{"formula": "VWO5", "sg": "Amm2, no. 38", "xc": "PET-OMat-S (machine-learned potential)", "remark": "without LO-TO splitting", "maximum zone-center phonon frequency (no LO-TO splitting) [cm⁻¹]": 848}
{"formula": "FeAl", "sg": "Pm-3m", "case": "+1.6% biaxial strain in the (001) plane, other dimensions held", "xc": "EAM (force field)", "remark": "without LO-TO splitting", "maximum zone-center phonon frequency (no LO-TO splitting) [cm⁻¹]": 245}